Computed values

DD-PBE0 on HSE06 geometries gives the (Zr_Hf–Ca_Hf) defect complex in baddeleyite-type hafnium dioxide (charge -1, spin 1/2, about C1 symmetry, nucleus: Hf with 7 O at 2.03 to 2.34 Å, 2.04 Å from the atom with the most spin) (remark: this charge is never the stable one) a net spin on the atom (in its Voronoi cell) of -0.015 electrons. r²SCAN gives an O atom (bonded to 1 In and 2 Ga; 3.76 Å from the defect) at interstitial H (charge -1; as H on metal; nearest metals Zn at 1.7 Å, Ga at 1.7 Å, Zn at 2.6 Å, Ga at 3.2 Å and In at 3.3 Å) in amorphous InGaZnO_x (In/Ga/Zn molar ratio 1/1/2) (remark: not checked against measurements; a learned potential made the glass; usually not the lowest form at this charge; includes a lasting rearrangement of the glass; without the cell's charged background, about 0.2 eV higher per unit of positive charge; with the core hole its sign may differ) an initial-state O 1s binding-energy shift (relative to its element's mean in the defect-free film) of 0.31 eV and an initial-state O 1s binding-energy shift (relative to the same atom without the defect) of 0.08 eV. rev-vdW-DF2 predicts that an ordered monolayer of the amine C12H27N (R-NH2 → RNH2*, R = dodecyl) on Pd(111) (clean surface) (4.36 molecules/nm², 2 per cell) (remark: this kind of calculation missed its lab check; r2SCAN+rVV10's magnetism here may be an artefact; such tilts were far too large) has a mean tilt of the tails from the surface normal of 40.5 degrees. PBEsol on HSE06 geometries predicts that the (Nb_Zr–Mg_Zr) defect complex in m-zirconium oxide (charge -2, spin 1/2, about C1 symmetry, nucleus: Zr with 7 O at 2.06 to 2.28 Å, 3.44 Å from the atom with the most spin) has a net spin on the atom (in its Voronoi cell) of 0.014 electrons. r²SCAN gives an O atom (of a hydroxyl; neighbours Zn at 2.01 Å (which has 4 O), Zn at 2.04 Å (4 O), Zn at 2.11 Å (4 O); H at 0.992 Å; 0.99 Å from the defect) at interstitial H (charge -1; as a hydroxyl; nearest metals Zn at 2.4 Å, Ga at 2.4 Å, Zn at 2.5 Å, Zn at 2.7 Å and Zn at 2.7 Å) in amorphous ternary oxide containing gallium and zinc in a mole ratio of 1 to 5 (remark: not checked against measurements; a learned potential made the glass; metals trap two of the electrons, and in HSE06 such forms are almost never as stable as charge +1; includes a lasting rearrangement of the glass; without the cell's charged background, about 0.2 eV higher per unit of positive charge; with the core hole its sign may differ) an initial-state O 1s binding-energy shift (relative to its element's mean in the defect-free film) of 0.21 eV and an initial-state O 1s binding-energy shift (relative to the same atom without the defect) of 0.42 eV. r2SCAN on r2SCAN+rVV10 geometries gives 2H-MoSe2 (P63/mmc) with O on 2.08% of the Se sites (6.7×10²⁰ cm⁻³) (bulk layered crystal, periodic array of neutral dopants, at the undoped r2SCAN+rVV10 lattice, no spin-orbit coupling) (remark: not checked against measurements) a band velocity relative to the undoped band's (corrected for the array's band folding, conduction band, at the level that one electron per dopant would reach) of 0.92, a spectral weight kept by the unfolded band (conduction band, at the level that one electron per dopant would reach) of 88 %, a share of the band on O (conduction band, at the level that one electron per dopant would reach) of 0.6 % and a share of the band on the replaced atom before doping (conduction band, at the level that one electron per dopant would reach) of 0.5 %. r2SCAN ΔSCF predicts that a Zn atom (neighbours O at 1.96, 2.00 and 2.03 Å; H at 1.64 Å; nearest metal Zn at 2.92 Å; 1.64 Å from the defect) at two interstitial H from a split H2 (charge 0; as one H on metal and a hydroxyl; the metals nearest to either H are Zn at 1.6 Å, Zn at 1.7 Å, In at 2.6 Å, Zn at 2.6 Å and In at 2.6 Å) in amorphous In-Zn oxide (In:Zn = 2:1) (remark: not checked against measurements; a learned potential made the glass) has a core-level Zn 2p binding-energy shift (relative to its element's mean in the defect-free film) of 0.45 eV. r2SCAN+rVV10 predicts that a top Al atom (originally bonded to 3 F and 3 O) carrying 1 OH (the surface has 1 F fewer) on fluorinated α-Al2O3(0001), with 10.2 F per nm² (in a rebuilt form of the surface, 1.37 nm² cell) (remark: the surface has many rebuilt forms, and lower ones may exist) has a Bader charge of the Al atom of 2.62 e, a total Bader charge of the ligands of -0.84 e, an outward displacement of the Al atom of 0.02 Å, a length of the Al atom's shortest bond to the surface of 1.74 Å and a number of the Al atom's remaining bonds to the surface of 5.